Q: What does PBEsol give for trigonal Mo2Nb [P-3m1] (+1.2% isotropic strain within the (0001) plane) (remark: without LO-TO splitting)?
A: The maximum zone-center phonon frequency (no LO-TO splitting) is 232 cm-1.

Q: What does SevenNet-0 (machine-learned potential) give for ScInAl2O6 [P-3m1] (remark: without LO-TO splitting)?
A: The maximum zone-center phonon frequency (no LO-TO splitting) is 763 cm-1.

Q: What does MACE-MPA-0 (machine-learned potential) give for VF2 [P42/mnm] (-1% biaxial strain in the (001) plane) (remark: without LO-TO splitting)?
A: The maximum zone-center phonon frequency (no LO-TO splitting) is 433 cm-1.

Q: What does vdW-DF-cx give for θ-CuGa2 (remark: without LO-TO splitting)?
A: The maximum zone-center phonon frequency (no LO-TO splitting) is 237 cm-1.

Q: What does SevenNet-l3i5 (machine-learned potential) give for orthorhombic AuPd2Sn [Ama2] (remark: without LO-TO splitting)?
A: The maximum zone-center phonon frequency (no LO-TO splitting) is 157 cm-1.

Task: estimate the PBEsol result for rhombohedral AlAsBN [R3m] (-0.75% isotropic strain within the (0001) plane) (remark: without LO-TO splitting).
Answer: maximum zone-center phonon frequency (no LO-TO splitting) 869 cm-1

Q: What does PBE give for orthorhombic GeO4Sn [Cmmm] (under +0.75% shear between [100] and [001]) (remark: without LO-TO splitting)?
A: The maximum zone-center phonon frequency (no LO-TO splitting) is 728 cm-1.

Task: estimate the PET-MAD-S 1.6 (machine-learned potential) result for hexagonal C2NbTa [P-6] (remark: without LO-TO splitting).
Answer: maximum zone-center phonon frequency (no LO-TO splitting) 757 cm-1

Q: What does PBE give for cubic Cl4CuNa3 [P-43m] (cell parameters taken from Na3CuBr4) (remark: without LO-TO splitting)?
A: The maximum zone-center phonon frequency (no LO-TO splitting) is 163 cm-1.

Q: What does PET-OMAD-S (machine-learned potential) give for orthorhombic MoSi4W [Cmmm] (remark: without LO-TO splitting)?
A: The maximum zone-center phonon frequency (no LO-TO splitting) is 420 cm-1.

Task: estimate the PET-OMat-S (machine-learned potential) result for hexagonal Ni7Sn4 [P-6m2] (remark: without LO-TO splitting).
Answer: maximum zone-center phonon frequency (no LO-TO splitting) 263 cm-1

Q: What does PET-MAD-S 1.6 (machine-learned potential) give for CuPt-ordered AsGa2P (remark: without LO-TO splitting)?
A: The maximum zone-center phonon frequency (no LO-TO splitting) is 342 cm-1.